DFT results

crystal; system; method; remark; result
titanium-containing Σ = 7 (321)[1̄11] symmetrical tilt boundary in face-centred cubic Rh; replacing Rh, 3.7 solute atoms per nm²; PBEsol + Landauer transport; "the same calculation in r2SCAN missed its lab check on pure metals' clean boundaries; the solute hardly binds there; the solute's site lies off the boundary plane; may not be converged"; "additional specific resistance due to the solute 0.125 fΩ m²; RA product 0.632 fΩ m²; 1 − T̄ (T̄ = mean electron transmission probability) 59.2 %; ballistic Landauer conductance per unit area 0.9362 ×10¹⁵ S/m²"
the aqueous cleavage of the Si-C bond of SiF3-CH2F (a cluster model of a low-k film, as made or after a plasma) by OH⁻; 3 further explicit waters, etchant at 1 mol/L, associative path; LC-ωPBE-D3(BJ)/SMD//B3LYP-D4; this method missed its lab check; "reactant-complex free energy at 25 °C, referenced to the free reactants 31.7 kJ/mol; Gibbs free energy change for forming the intermediate adduct from the separated reactants at 25 °C -78.1 kJ/mol; ΔG‡_TS2 vs. infinitely separated reactants, Si-O formation, Si-C scission and H transfer, 25 °C 59.1 kJ/mol; product-complex free energy at 25 °C, referenced to the free reactants -177.6 kJ/mol"